DFT results

- hexagonal yttrium gallium oxide YGaO3 (space group P6_3/mmc): DFT-PBEsol bulk modulus 174 GPa
- hexagonal ordered Al0.5In0.5 (space group P-6m2): DFT-PBEsol V/N 21.3 A^3/atom
- cubic ordered SrHf0.5Ti0.5O3 (space group Fm-3m), uniaxial strain ε = -3.6% along [001]: DFT-PBE density 6.360 g/cc, average nearest-neighbor distance 2.130 Å, minimum distance from Ti to its nearest neighbors 1.886 Å, d_max from Ti to its first coordination shell 1.994 Å, average Poisson strain 0.819 %
- orthorhombic intermetallic La3Sc (space group Imm2), uniaxial strain ε = -2.4% along [010]: DFT-r2SCAN a-axis lattice constant 3.740 Å, lattice parameter b 11.48 Å, lattice constant c 6.343 Å, density 5.631 g/cc, average nearest-neighbor distance 3.464 Å, minimum distance from Sc to its nearest neighbors 3.446 Å